- hexagonal CaY3 [P-6m2], (11-20) face, d_slab = 7.2 Å: HSE density of states within about 0.2 eV of the Fermi energy 1.234 states/eV per atom
- PtPd2Au [C2/m], (11-20) surface, 4.2 Å film: vdW-DF2 density of states within about 0.2 eV of the Fermi energy 2.058 states/eV per atom
- orthorhombic Zr3B4 [Immm]: r²SCAN density of states within about 0.2 eV of the Fermi energy 0.438 states/eV per atom
- hexagonal LaScCu4 [P6/mmm]: HSE density of states within about 0.2 eV of the Fermi energy 0.571 states/eV per atom